Computed values

1. rhombohedral TlAsF$_6$ (thallium(I) hexafluoroarsenate) (R-3), ε$_{biax}$ = +3% in the (11-20) plane: GGA-PBEsol V/N 16.3 Å^3/atom
2. orthorhombic Ta$_3$In (Cmmm): r2SCAN+SOC formation energy from the elements 0.05 eV per atom
3. orthorhombic GaCl (gallium(I) chloride) (Cmcm): B1WC theoretical electronic band gap 1.08 eV
4. tetragonal Mg$_4$SnSiO$_8$ (I-4): rigid-ion Morse (force field) (remark: without LO-TO splitting) highest phonon wavenumber at q = 0 (without LO–TO splitting) 839 cm-1